Simulation summary

[PET-OMAD-S (machine-learned potential)] YScIn2N4 [C2/m], (010) surface, 5.0 Å film: surface formation energy = 2.15 J/m²
[AM05] Ga3As2Sb(11-20) surface [P3m1, #156], 4.2 Å thin film (remark: doubtful: it includes the strain energy of another functional's geometry): surface formation energy = 0.43 J/m²